When an O atom (bonded to 4 Ga; 3.87 Å from the defect) at an O vacancy (charge +2; the missing O was bonded to 3 Ga; nearest metals Ga at 1.6 Å, Ga at 2.1 Å, Ga at 2.2 Å, Ga at 3.1 Å and Ga at 3.3 Å) in Ga2O3 in the amorphous phase is calculated with r2SCAN meta-GGA (remark: such values missed their lab check; a learned potential made the glass; includes a lasting rearrangement of the glass), the quadrupole coupling C_Q of ¹⁷O is 3.75 MHz and the field-gradient asymmetry η is 0.51.
When a Si atom (bonded to 1 H at 1.48 Å and 3 O at 1.62 to 1.63 Å; 2.6 Å from the defect's centre; 2.3 Å into the amorphous SiO2 from the interface at the Ga face (0001) of GaN) at an O vacancy (charge +2; 2.5 Å into the amorphous SiO2 from the interface at the Ga face (0001) of GaN) in a stack of SiO2 on the polar faces of GaN is calculated with HSE06 ΔSCF (remark: atoms' shifts narrowly missed their lab check; one small model of the interface; a bond of the stack has broken; this charge may be bound only by the small cell; the frozen core made Si's shifts 12% too large in test molecules), the core-level Si 2p binding-energy shift (relative to the same atom without the defect) is 0.36 eV.
We ran HSE06 on r²SCAN+rVV10 geometries on layered hexagonal GaN co-doped with 8.33 cat% Sr and 8.33 cat% Hf, held flat (cell and ions relaxed to zero stress, single Ga40Sr4Hf4N48 SQS cell) (remark: not checked against measurements) and found that its energy relative to the wurtzite phase is 387.1 meV per formula unit.
When C_O with added H near the a-HfO2/a-InGaZn4O7 interface (distance from interface 1 into the amorphous InGaZn4O7: 3.7 Å) is calculated with HSE06 hybrid DFT (remark: one site in one model), the net spin moment (charge state +3) is 0.00 μB.